Calculated properties

Compound & Space group & Method & Remark & Energy relative to the C2221 structure [meV/atom] \\
\hline
α-quartz silicon dioxide & P3221 & PBEsol & doubtful: it includes the strain energy of another functional's geometry & -0.55 \\